DFT results

formula, space group, system, functional, remark, result
wurtzite AlN doped with 4.17% Yb on the cation sites, -, "unstressed, one Al46Yb2N48 SQS, uniform polarity inversion across the flat-layer hexagonal state", r2SCAN+rVV10, -, mean anion travel with respect to the cation sublattice 1.174 Å; effective charge of an anion over its travel -2.97 e
clean Si(001)-(2×1), -, "reaction Ga(C2H5)3(g) → Ga(C2H5)2* + C2H5* (dissociative adsorption; the two halves go to facing atoms of two dimer rows) at whichever two nearby dimer atoms give the lowest path (bare Si and bare Si), cell cross-section 2.36 nm² parallel to the surface", RPBE//r2SCAN+rVV10, "not checked against measurements; a state with two lone dangling bonds may have a lower, spin-polarized form", "overall reaction energy, from the separated reactants to the product -1.48 eV"
zinc-blende GaAs, #216, "missing Ga atom, charge -1, spin 1, about C3v symmetry, nucleus: As with 4 Ga at 2.45 to 2.48 Å, 4.13 Å from the atom with the most spin, mean of 6 alike", DD-PBE0 on HSE06 geometries, probably depends on the cell's size, C_Q(⁷⁵As) 11.7 MHz; N↑ − N↓ in the atom's Voronoi cell 0.043 electrons
ScAl3, #221, "freestanding 1.18-nm-thick (111)-oriented thin film, 5 layers of atoms, upper face decorated with ordered fluorine adatoms (3.5 nm⁻²), J ∥ [1-21], T = 300 K", PBEsol on rescaled r2SCAN geometries, not checked against measurements, "ballistic conductance per unit width 4.53 G₀/nm; area-normalized ballistic conductance 0.298 ×10¹⁵ S/m²; ballistic conductance per unit area relative to bulk 0.527; conductivity normalised by its bulk value at the same constant τ 0.209; G_bal/G_bal,clean along the same crystal direction 0.855"